Simulation summary

Within optB88-vdW on rev-vdW-DF2 geometries, an ordered monolayer of the amine C8H19N (R-NH2 → RNH2*, R = octyl) on unfunctionalized RuO2(110) (molecules packed at 3.4 per nm², 2 to a cell) (remark: this kind of calculation missed its lab check; r2SCAN+rVV10's magnetism here may be an artefact; such changes were mostly too negative; noisy by about 0.05 eV; without spin, though the layer may be magnetic) is found to have a change in work function after coating (Δφ) of -1.89 eV.
the aqueous conversion of [Co(C6H15NO3)(H2O)2]²⁺ (distorted octahedral, quartet, ligand bound by 3 alcohol OH and 1 amine N, protonated at coordinated alcohol O ×3) to [Co(C6H15NO3)(H2O)5]²⁺ (octahedral, quartet, ligand bound by 1 alcohol O, protonated at alcohol O ×2 and amine N) (balanced by liquid water; ligand, in any protonation state: triethanolamine) was studied in ωB97M-V/SMD//B3LYP-D4 with no outer waters (remark: not checked against measurements), where its standard Gibbs free energy change at 25 °C equals 45.6 kJ mol⁻¹.
Within r²SCAN molecular dynamics, one impact of a neutral 50 eV Ar atom on initially bare monoclinic HfO2(-111), after adding 10.7 HF per nm² (0 K slab, normal-incidence trajectory whose line lies 1.26 Å from H 0.3 Å under the top and 1.79 Å from F 0.2 Å under the top) (remark: not checked against measurements; one trajectory, not a mean) is found to have an exit angle of the HF ejected from the front (from the normal) of 55 degrees, an outgoing angle of the reflected argon atom with respect to the surface normal of 30 deg and an angle through which the reflected Ar projectile is deflected from its original direction of 150 deg.
Within r²SCAN molecular dynamics, the recoil ejection of SiBr from the surface of β-Si3N4(0001) with 6.0 NH2 and 6.0 NH per nm², then modified (NH2 replaced by Br: 0.7 per nm²) (SiBr given 64.16 eV along the outward surface normal as one unit, bound by 3 Si-N bonds, Si 2.30 Å beneath the top atom, 1.50 nm² cell, T = 0 K, one MD run, leaving fragment counted as the kicked atoms and any ligands that stayed on them, without those that detached) is found to have a highest inward force on the departing fragment of 9.01 eV/Å and a rise of the departing fragment at the maximum attractive force of 0.97 Å.
Within DFT-r2SCAN, O_i in the interfacial region of SiO2 on Si(110) (1.2 Å into the Si from interface 2, bonded to 2 Si at charge 0, bonded to 2 Si at charge -2) (remark: one site in one model; shallow levels aren't counted) is found to have a stable defect charge state q from VBM to CBM of Si of 0.00 e.
Within r²SCAN+rVV10, one Cd atom on free-standing monolayer 1T-ZrS2 with one S vacancy in the upper face (where it lands from above) is found to have an atoms-in-molecules (AIM) charge on Cd of 0.17 e and a shortest Cd–Zr interatomic distance of 3.19 Å.
Within optB86b-vdW on r²SCAN geometries, a Cd_Ti center in Ti2AlC (space group P63/mmc) (remark: not checked against measurements) is found to have a defect formation energy of dissolved Cd, chemical potentials fixed by bulk Cd and bulk Ti of 3.55 eV.
Within DD-r²SCAN, a H_i-In_Ga pair in hexagonal GaN (most stable configuration of each charge state) (remark: not checked against measurements) is found to have a (-/+) defect level above the top of the valence band of 3.04 eV, a pressure derivative of the (+1/-1) level position above the valence-band maximum of 2 meV/GPa and a ∂(E_CBM − ε(+1/-1))/∂P of 36 meV/GPa.